DFT results

compound & system & functional & remark & result \\
\hline
gaseous GaMePh & name: methyl(phenyl)gallium & ωB97M-V//ωB97X-D3(BJ) & not checked against measurements & vertical ionization energy 6.96 eV; first adiabatic ionization energy 5.80 eV; vertical EA 0.79 eV; adiabatic electron affinity E$_{ea}$ 1.29 eV; anion vertical detachment energy 1.65 eV \\
bare rutile SnO2(110) & ordered monolayer of the thiol C8H18S (R-SH → RS* + H*, R = octyl, H* on a surface anion), 3.11 molecules per nm², 2 per cell & r2SCAN+rVV10 on rev-vdW-DF2 geometries & not checked against measurements; sensitive to the slab's thickness & SAM formation energy per molecule vs the unfunctionalized surface and gas-phase precursor (negative if exothermic) -2.64 eV \\